1. MoSi2-type Ti2Zn: r2SCAN meta-GGA highest mode slope 3.0 cm-1/GPa, highest mode Gruneisen parameter 1.28, least Gruneisen parameter of modes from 50 cm-1 1.02, bulk modulus 122 GPa
2. cubic CrCu3Se4 (P-43m, cubic): r2SCAN meta-GGA highest mode slope 1.2 cm-1/GPa, highest mode Gruneisen parameter 0.14, least Gruneisen parameter of modes from 50 cm-1 -0.6, bulk modulus 37 GPa